DFT results

compound & symmetry & system & functional & remark & result \\
\hline
InSb & F-43m & interstitial Li at the intrinsic stacking fault on (111), charge +1, relative to its lowest site in the bulk on the polar fault's lower-energy side & r2SCAN (VASP) & not checked against measurements; uncertain by about 0.005 eV from the potential step across the fault & defect site energy at a distance of 9.0 Å from the central plane of the fault in the cation-face direction (coordination: 4 In, 6 Sb) 0.159 eV \\
GaP (gallium monophosphide) & F-43m, No. 216 & Mn substituting for Ga at the (111) coherent twin boundary, a rotation twin, charge -1, relative to its site in the bulk on the polar fault's lower-energy side & PBEsol on rescaled r2SCAN geometries (VASP) & not checked against measurements; uncertain by about 0.005 eV from the potential step across the fault & E$_{site}$ (hexagonal stacking, 1.2 Å from the fault midplane toward the anion face) -0.013 eV; site energy at 2.0 Å from the fault center toward the cation face (cubic stacking) 0.011 eV \\
Ag (metallic silver) & Fm-3m, No. 225 & In substituting for Ag at the (111) coherent twin boundary, relative to its site in the bulk & PBEsol on rescaled r2SCAN geometries (VASP) & not checked against measurements & site energy ΔE in a hexagonal (ABA) stacking environment, 0.0 Å from the central plane of the planar defect -0.027 eV; site energy at 2.4 Å from the fault center (cubic stacking) -0.013 eV \\
InAs (indium monoarsenide) & F-43m, No. 216 & Li interstitial at the (111) intrinsic stacking fault, charge +1, relative to its lowest site in the bulk on the polar fault's lower-energy side & PBEsol on rescaled r2SCAN geometries (VASP) & not checked against measurements; uncertain by about 0.005 eV from the potential step across the fault & site energy E$_{site}$ for a position adjacent to 3 As and offset 2.1 Å from the middle of the fault toward the cation-polar face 0.120 eV; site energy E$_{site}$ for a position adjacent to 4 As and offset 5.8 Å from the middle of the fault toward the cation-polar face -0.002 eV \\
GaAs (gallium monoarsenide) & F-43m, No. 216 & O substituting for As at the (110) antiphase boundary, after sliding sideways from the ideal structure, charge +1, relative to its site in the bulk & HSE06 on r2SCAN geometries (VASP) & not checked against measurements; the reference site may not be converged; the charge may not stay on the guest & E$_{seg}$ (1.1 Å from the fault midplane, coordinated by 1 As + 3 Ga) 0.371 eV; E$_{site}$ at d = 3.0 Å from the fault center (next to 4 Ga) -0.233 eV \\
Ru & P63/mmc & solute Co on the (0001) surface, unreconstructed, with the A step (close-packed, with a square microfacet), on the vicinal (01-19) surface with terraces 10.5 Å wide on average, between A and B steps in turn, one Co per 8.1 Å of step, relative to Co in place of a top-layer Ru atom in the terrace's middle & r2SCAN+rVV10 on rescaled PBEsol geometries & not checked against measurements; a single point with large forces left, so relaxing it would change the energy; the sites may be in unlike magnetic states; this functional magnetizes the slab; a lower electronic state may be missing & site energy for substitution of a step-edge Ru atom -0.32 eV; substitutional site energy at a surface-layer Ru position at the step bottom 0.12 eV; site energy as a step-attached adatom (extra Ru atom referenced to the bulk) -0.15 eV; E$_{site}$ (solute adatom on the terrace, μ_Ru = E$_{bulk}$ per atom) 0.91 eV \\